First-principles data

With r2SCAN+SOC, we obtain for electrons in Li4TaNb3O12 (R3) a thermoelectric power at 600 K and a carrier density of 1e+18 cm⁻³ of -798 μV/K, a thermoelectric power at 600 K and a carrier density of 1e+19 cm⁻³ of -600 μV/K, a thermoelectric power at 600 K and a carrier density of 1e+20 cm⁻³ of -402 μV/K and a thermoelectric power at 600 K and a carrier density of 1e+21 cm⁻³ of -207 μV/K.

With HSE06+SOC, we obtain for mobile holes (h⁺) in CNAS (Ca$_{3}$Al$_{3}$NbSi$_{2}$O$_{14}$) (remark: The holes are so heavy that they may hop rather than move in bands, which the calculation assumes) a thermoelectric power at 600 K and a carrier density of 1e+18 cm⁻³ of 814 μV/K, a thermoelectric power at 600 K and a carrier density of 1e+19 cm⁻³ of 616 μV/K, a thermoelectric power at 600 K and a carrier density of 1e+20 cm⁻³ of 418 μV/K and a thermoelectric power at 600 K and a carrier density of 1e+21 cm⁻³ of 220 μV/K.

With r2SCAN+SOC, we obtain for mobile holes (h⁺) in CuHg$_{2}$AlS$_{4}$ (I$\bar{4}$) (remark: The undoped crystal's own electrons and holes change the coefficient by 10 μV/K or more up to 10¹⁹ per cm³ at 600 K and up to 10²⁰ at 900 K, and the second set's often at heavier doping and lower temperature too. Those values, of which some even have their sign reversed, hang on the gap, and on giving electrons and holes the same relaxation time. r2SCAN usually makes a gap too narrow. HSE06 gives these bands a gap of 1.33 eV) a thermoelectric power at 600 K and a carrier density of 1e+18 cm⁻³ of 131 μV/K, a thermoelectric power at 600 K and a carrier density of 1e+19 cm⁻³ of 528 μV/K, a thermoelectric power at 600 K and a carrier density of 1e+20 cm⁻³ of 347 μV/K and a thermoelectric power at 600 K and a carrier density of 1e+21 cm⁻³ of 169 μV/K.

With r2SCAN+SOC, we obtain for mobile holes (h⁺) in K$_{5}$AuAs$_{2}$ (P6$_{3}$/mmc) (remark: The undoped crystal's own electrons and holes change the coefficient by 10 μV/K or more up to 10¹⁸ per cm³ at 600 K and up to 10¹⁹ at 900 K, and the second set's often at heavier doping and lower temperature too. Those values, of which some even have their sign reversed, hang on the gap, and on giving electrons and holes the same relaxation time. r2SCAN usually makes a gap too narrow. HSE06 gives these bands a gap of 1.00 eV) a thermoelectric power at 600 K and a carrier density of 1e+18 cm⁻³ of 554 μV/K, a thermoelectric power at 600 K and a carrier density of 1e+19 cm⁻³ of 581 μV/K, a thermoelectric power at 600 K and a carrier density of 1e+20 cm⁻³ of 385 μV/K and a thermoelectric power at 600 K and a carrier density of 1e+21 cm⁻³ of 182 μV/K.

Calculations on n-type carriers in K$_{3}$B$_{6}$O$_{10}$Cl (R3m) with r2SCAN+SOC yield a thermoelectric power at 600 K and a carrier density of 1e+18 cm⁻³ of -505 μV/K, a thermoelectric power at 600 K and a carrier density of 1e+19 cm⁻³ of -309 μV/K and a thermoelectric power at 600 K and a carrier density of 1e+20 cm⁻³ of -132 μV/K.

Calculations on electrons in Cu2ZnSnS4 (Pmn21) with r2SCAN+SOC (remark: The undoped crystal's own electrons and holes change the coefficient by 10 μV/K or more up to 10¹⁸ per cm³ at 600 K and up to 10¹⁹ at 900 K, and the second set's often at heavier doping and lower temperature too. Those values hang on the gap, and on giving electrons and holes the same relaxation time. r2SCAN usually makes a gap too narrow. HSE06 gives these bands a gap of 1.22 eV) yield a thermoelectric power at 600 K and a carrier density of 1e+18 cm⁻³ of -294 μV/K, a thermoelectric power at 600 K and a carrier density of 1e+19 cm⁻³ of -162 μV/K and a thermoelectric power at 600 K and a carrier density of 1e+20 cm⁻³ of -67 μV/K.

Calculations on electrons in ZnO (P3m1) with r2SCAN+SOC yield a thermoelectric power at 600 K and a carrier density of 1e+18 cm⁻³ of -374 μV/K, a thermoelectric power at 600 K and a carrier density of 1e+19 cm⁻³ of -188 μV/K and a thermoelectric power at 600 K and a carrier density of 1e+20 cm⁻³ of -65 μV/K.

With r2SCAN+SOC, we obtain for electrons in defect chalcopyrite ZnGa2S4 (I-4) a thermoelectric power at 600 K and a carrier density of 1e+18 cm⁻³ of -409 μV/K, a thermoelectric power at 600 K and a carrier density of 1e+19 cm⁻³ of -219 μV/K and a thermoelectric power at 600 K and a carrier density of 1e+20 cm⁻³ of -82 μV/K.

Calculations on mobile holes (h⁺) in LiNiH$_{3}$ (Pm$\bar{3}$m) with HSE06+SOC yield a thermoelectric power at 600 K and a carrier density of 1e+18 cm⁻³ of -3 μV/K, a thermoelectric power at 600 K and a carrier density of 1e+19 cm⁻³ of -3 μV/K, a thermoelectric power at 600 K and a carrier density of 1e+20 cm⁻³ of -3 μV/K and a thermoelectric power at 600 K and a carrier density of 1e+21 cm⁻³ of -3 μV/K.

With r2SCAN+SOC, we obtain for mobile holes (h⁺) in CoAuS$_{2}$ (R$\bar{3}$m) (remark: The undoped crystal's own electrons and holes change the coefficient by 10 μV/K or more up to 10¹⁹ per cm³ at 600 K and up to 10²⁰ at 900 K, and the second set's often at heavier doping and lower temperature too. Those values, of which some even have their sign reversed, hang on the gap, and on giving electrons and holes the same relaxation time. r2SCAN usually makes a gap too narrow. HSE06 gives these bands a gap of 1.19 eV) a thermoelectric power at 600 K and a carrier density of 1e+18 cm⁻³ of -40 μV/K, a thermoelectric power at 600 K and a carrier density of 1e+19 cm⁻³ of 379 μV/K, a thermoelectric power at 600 K and a carrier density of 1e+20 cm⁻³ of 239 μV/K and a thermoelectric power at 600 K and a carrier density of 1e+21 cm⁻³ of 101 μV/K.

With r2SCAN+SOC, we obtain for mobile holes (h⁺) in Ca$_{4}$MgAl$_{2}$Si$_{3}$O$_{14}$ (P1) (remark: The holes are so heavy that they may hop rather than move in bands, which the calculation assumes) a thermoelectric power at 600 K and a carrier density of 1e+18 cm⁻³ of 744 μV/K, a thermoelectric power at 600 K and a carrier density of 1e+19 cm⁻³ of 545 μV/K, a thermoelectric power at 600 K and a carrier density of 1e+20 cm⁻³ of 346 μV/K and a thermoelectric power at 600 K and a carrier density of 1e+21 cm⁻³ of 137 μV/K.

Calculations on n-type carriers in Cs$_{2}$CO$_{3}$ (Pnma) with r2SCAN+SOC yield a thermoelectric power at 600 K and a carrier density of 1e+18 cm⁻³ of -514 μV/K, a thermoelectric power at 600 K and a carrier density of 1e+19 cm⁻³ of -318 μV/K and a thermoelectric power at 600 K and a carrier density of 1e+20 cm⁻³ of -140 μV/K.